{"compound": "an N dangling bond (backed by three Ga) near the interface of Si3N4 on the polar faces of GaN", "system": "0.8 Å into the GaN from interface 2, the N face, (000-1), of GaN against Si3N4, total charge +1, reaction: N-H + H on an anion → bare N + H2", "method": "hybrid DFT (HSE06)", "remark": "one path at one site in one model; a lower spin state wasn't relaxed; not checked against measurements", "energy of the initial configuration referenced to the lone neutral dangling bond, a free H2 molecule and a hole at the GaN VBM [eV]": -6.08}